Simulation summary

According to PBEsol on HSE06 bands with spin–orbit coupling, tetragonal O₄SiZn₂ (space group I-42m) has an orientation-averaged electron mobility at 300 K of 90.91 cm²/Vs, an in-plane (basal) electron mobility at 300 K of 90.52 cm²/Vs, a c-axis electron mobility at 300 K of 91.71 cm²/Vs, a μe along the stress axis at 300 K of 91.71 cm²/Vs and a mean electron mobility transverse to the applied stress at 300 K of 90.52 cm²/Vs.
At the DFT (PBEsol) level, Mo2NbSi2 (space group P4/mbm) (remark: without LO-TO splitting) shows a highest optical phonon frequency at Γ of 455 cm-1.